DFT results

We ran GGA-PBEsol on Na2CoGaO4 [C2/m, monoclinic] and found that its GH is 86.62 GPa, its Hill-averaged Young's modulus is 214.5 GPa, its Hill-averaged Poisson ratio is 0.238, its vL (polycrystal) is 7.056 km s⁻¹ and its polycrystalline transverse sound velocity is 4.135 km s⁻¹. We ran GGA-PBEsol on rock-salt SnSe [Fm-3m] and found that its GH is 30.07 GPa, its Hill-averaged Young's modulus is 76.43 GPa, its elastic stiffness constant C11 is 145.4 GPa, its elastic stiffness constant C12 is 10.70 GPa, its elastic stiffness constant C44 is 16.32 GPa and its Hill-averaged Poisson ratio is 0.271. In the lab, SnSe (α, Pnma) shows a shear modulus of 16 GPa, a Young's modulus of 39 GPa and a Poisson's ratio of 0.22. We ran GGA-PBE on InCuSc2O4 [P-6m2] (on the lattice of InCuGa2O4) (remark: doubtful) and found that its GH is 49.76 GPa, its Hill-averaged Young's modulus is 137.6 GPa and its Hill-averaged Poisson ratio is 0.382. When BaSrZr2O6 [Fm-3m, cubic] is calculated with SevenNet-l3i5 (machine-learned potential), the GH is 87.58 GPa, the Hill-averaged Young's modulus is 220.2 GPa, the elastic stiffness constant C11 is 302.2 GPa, the elastic stiffness constant C12 is 75.69 GPa, the elastic stiffness constant C44 is 73.69 GPa and the Hill-averaged Poisson ratio is 0.257.